Simulation summary

## β-phase Si3N4(0001) at coverages of 6.0 NH2 nm⁻² and 6.0 NH nm⁻², reaction N-H* + PO(OMe)3 → N-PO(OMe)2* + MeOH (first ligand exchange), A_cell = 1.50 nm²
HSE06-D3(BJ)//r2SCAN+rVV10 results
remark: r2SCAN+rVV10 missed its lab check on barriers
intrinsic activation energy (adsorbed state to transition state): 1.74 eV
energy of the transition state with respect to the infinitely separated reactants: 1.04 eV
transition-state energy relative to the adsorbed products: 1.83 eV
overall ΔE‡ including the desorption step (greatest rise from any state to any that follows it): 1.74 eV

## a single Ru adatom at a B step (with a triangular microfacet) of Hf(0001)
transition-state theory on RPBE with PBEsol's prefactor results
remark: the same calculation in r2SCAN+rVV10 missed its lab check on barriers; the adatom is metastable, as it's lower once it enters or rearranges the surface; the program warned about an electronic state; the prefactor is assumed, and may be tenfold off
step-edge exchange rate per path for adatom descent at 25 °C: 1.4e+06 s⁻¹
step-edge exchange rate per path for adatom descent at 100 °C: 2.7e+07 s⁻¹
step-edge exchange rate per path for adatom descent at 250 °C: 7.7e+08 s⁻¹
step-edge exchange rate per path for adatom descent at 400 °C: 5e+09 s⁻¹

## hydroxylated monoclinic HfO2(-111), with 2.3 terminal OH and 2.3 bridging OH per nm², reaction O-H* + O-SiH3* → (O)2SiH2* + H2 (later ligand exchange; following O-H* + SiH3(NiPr2) → O-SiH3* + HNiPr2; the grafted Si is bonded to two O of the surface), 1.31 nm² cell
r2SCAN+rVV10 results
remark: the saddle covers only a later part of the step
ZPE correction to the forward activation energy: -0.10 eV

## the reaction Ru(C2H5)Cp(CO)2(g) + 5/2 HCHO(g) → Ru(s) + 7/2 C2H2(g) + 9/2 CO(g) + 4 H2(g)
rev-vdW-DF2 results
remark: this method missed its lab check, putting depositions too far uphill
reaction energy from total electronic energies: 11.11 eV
thermodynamic driving force as ΔG of reaction at 200 °C, each gas at 1 bar: 4.15 eV
thermodynamic driving force as ΔG of reaction at 300 °C, each gas at 1 bar: 2.94 eV
thermodynamic driving force as ΔG of reaction at 400 °C, each gas at 1 bar: 1.72 eV

## Co (Fm-3m), Ti-N pair (Ti on Co's site and interstitial N), 108-site cell, d_pair = 1.93 Å, 4 host neighbors in common, CN(N–Co) = 5
RPBE on rescaled r2SCAN geometries results
remark: not checked against measurements
E_b (positive if bound): 0.372 eV

## 4H-SiC, aluminum on the silicon site complexed with a vacancy on the silicon sublattice, at the h site of Si and the k site of Si, spin moment 2 μB in charge state -1 and 3 μB in charge state -2
HSE06 results
remark: the same atoms are lower as another defect; the spin is unsure; may be a broken-symmetry spin state; the pair isn't bound at some charges; such values missed their lab check
reorganisation energy λ for q = -1, starting at the q = -2 equilibrium geometry: 0.23 eV
mean number of phonons emitted (Huang–Rhys factor) on relaxing in charge state -1 from the charge -2 geometry: 3.4
accepting-mode phonon energy ħΩ for charge state -1, along the -1/-2 configuration coordinate: 54 meV
reorganisation energy λ for q = -2, starting at the q = -1 equilibrium geometry: 0.23 eV
mean number of phonons emitted (Huang–Rhys factor) on relaxing in charge state -2 from the charge -1 geometry: 3.4
accepting-mode phonon energy ħΩ for charge state -2, along the -1/-2 configuration coordinate: 54 meV

## Co diffusion along the Σ11 (113)[1-10] symmetric tilt grain boundary in fcc Cu
RPBE results
remark: the same calculation in r2SCAN missed its lab check
energy of substitutional Co relative to the lowest-energy Co configuration there: 0.00 eV
energy of the Co–vacancy complex on Cu sites above the most stable Co configuration there: 0.86 eV
energy difference between the Co interstitial or interstitialcy and the most stable state of Co there: 1.75 eV

## interstitial H near the interface of Al2O3 on In-terminated InAs(001), 4.5 Å into the amorphous Al2O3 from interface 2, the lower cation-terminated (001) face of InAs against Al2O3, bonded to 1 O at charge +1, bonded to 2 Al at charge -1
TASK results
remark: one site in one model; one charge is only metastable; includes a wider rearrangement of the stack; not converged with the cell's size; its depth differs with its charge; the same calculation in HSE06 missed its lab check
Fermi level position above the InAs VBM where the stable charge state changes between +1 and -1: 1.58 eV

## MoSi2, step along [1-10] on the (110) surface, (3 3 -2) vicinal of the C11b structure (terraces 11.7 Å), one-layer unreconstructed step edge, terminated as favoured by PBEsol at midpoint chemical potentials, lowest-CN atom Si with 5 neighbours, 1 Si in excess per period compared with bulk and terraces
RPBE on rescaled PBEsol geometries results
remark: the same calculation in r2SCAN+rVV10 missed its lab check
ledge energy per edge period with μ at the mean of its pure-element bounds: 177 meV
ledge energy per unit length at the centre of the chemical potential window set by the pure elements: 38.7 meV/Å
step energy per repeat unit under Mo-rich conditions (Δμ_Mo = 0 relative to elemental Mo): 526 meV
step energy per repeat unit under Si-rich conditions (Δμ_Si = 0 relative to elemental Si): -173 meV

## amorphous In-Ga-Zn oxide (In:Ga:Zn = 1:3:6), O atom (neighbours Zn at 1.87 Å (which has 4 O), Zn at 1.97 Å (4 O), Zn at 2.03 Å (4 O), In at 2.23 Å (5 O); 3.72 Å from the defect) at an O vacancy (charge +2; the missing O was bonded to 1 In and 3 Zn; nearest metals Zn at 2.0 Å, Zn at 2.0 Å, In at 2.4 Å, Zn at 2.5 Å and Zn at 2.9 Å)
HSE06 on r2SCAN geometries results
remark: such values missed their lab check; a learned potential made the glass
¹⁷O QCC (C_Q): 2.25 MHz
EFG tensor asymmetry: 0.84

## the reaction H2O* → OH* + H* on Mo(110) precovered with 2.3 acac per nm², 1.75 nm² cell, acac: acetylacetonate
RPBE//rev-vdW-DF2 results
remark: the layer has a lower arrangement that the search missed; the barrier may be too high, as the path starts above the reactants' lowest state
activation energy from the adsorbed reactant: 0.91 eV

## zinc-blende GaP (F-43m), O on P's site next to a vacancy of Ga, charge -2
r2SCAN results
mean Bader charge on 3 Ga atoms at 2.6 Å from the defect centre: 1.03 e
q_Bader(P) for one atom 2.9 Å from the defect center: -0.69 e
mean Bader charge on 2 P atoms at 3.0 Å from the defect centre: -0.69 e
mean Bader charge on 6 Ga atoms at 4.0 Å from the defect centre: 0.77 e
mean Bader charge on 3 P atoms at 4.6 Å from the defect centre: -0.81 e

## gaseous Fe(C2H4)(CO)3, name: tricarbonyl(ethylene)iron
binary-encounter-Bethe (BEB) theory on G0W0 levels//ωB97X-D3(BJ) results
remark: not checked against measurements; a ground state's spin is unsure
total electron ionization (EI) cross-section maximum: 19.0 Å²
electron energy at which the ionization cross section peaks: 90 eV

## otherwise clean GaAs(001)-c(4×4)β, reaction C(CH3)3* → H* + CH2C(CH3)2(g) (β-hydride elimination; the group's β H atom goes to a surface As atom that is two bonds from its site) at the two atoms of one dimer (As-C(CH3)3 and bare As), at the center dimer of a dimer block, 1.28 nm² supercell
RPBE//r2SCAN+rVV10 results
remark: not checked against measurements; a higher saddle may lie on the way; other bonds change too; the saddle covers only part of the step
barrier for the back reaction of the adsorbed products: 0.45 eV

## Bi-doped 4H-SiC (P6₃mc, 1.56% of C sites substituted, 7.6×10²⁰ cm⁻³), uncharged dopants in a regular array, each on a hexagonal site next to 4 silicon atoms, r2SCAN lattice as before doping, 3m symmetry at the dopant, SOC ignored
HSE06 on r2SCAN geometries results
remark: this method missed its lab check; another form is close in energy, and other methods may prefer it
optical effective mass m*_opt from rigidly filling the undoped host's conduction band with as many electrons: 0.412 m₀
unscreened intraband plasma energy ħω_p of the dopant-free host with the Fermi level rigidly shifted to the same electron density: 1.59 eV

## NO/hexagonal La2O3(0001) (clean), undissociated, 0.83 molecules/nm²
RPBE-D3//r2SCAN+rVV10 results
remark: not checked against measurements
E_ads (negative for stable adsorption): -0.23 eV